| Crystal | Space group | System | Method | Density of states within about 0.2 eV of the Fermi level [states/eV per atom] | Mean Fermi velocity [10⁵ m/s] |
|---|---|---|---|---|---|
| Sn2CdSr | Amm2, no. 38 | using the CaCdSn2 cell parameters | LAK | 0.351 | 6.990 |